r2SCAN+rVV10 predicts that the (110) surface of Tl2TeCl2Br4 in C2/m (11.9 Å film) has a surface energy per unit area of 0.14 J m-2. HSE06 gives SrMnNiGe₂(100) surface in I4̄m2 (6.2-Å-thick slab) (remark: doubtful: it includes the strain energy of another functional's geometry) a surface energy per unit area of 1.11 J m-2.